DFT results

Crystal; Symmetry; Case; Method; Remark; Heat of formation [eV per atom]; expt.
BaPbO3; Imma; started as C2/m; PW91; doubtful: it includes the strain energy of another functional's geometry; -1.72; -
PbGe2SiO8; P3; -; PBE; -; -1.59; -
HfRh3; Pm-3m, no. 221; -; PBE; -; -0.73; -
La2RuAlO6; C2/m; -; RPBE; doubtful: it includes the strain energy of another functional's geometry; -2.58; -
MgZnSe2; R3m, no. 160; -; PBE; -; -0.97; -
Y2ScInN4; P4mm, no. 99; -; PET-OMAD-S (machine-learned potential); -; -1.38; -
GeSe2; P63/mmc, no. 194; -; r2SCAN; doubtful: it includes the strain energy of another functional's geometry; 0.12; GeSe2 (phase not stated): formation enthalpy = -90 kJ/mol (298 K)
NaCl-type AgCl; -; P21/m symmetry prior to optimization; SevenNet-l3i5 (machine-learned potential); -; -0.46; formation enthalpy = -127 kJ/mol (298.15 K)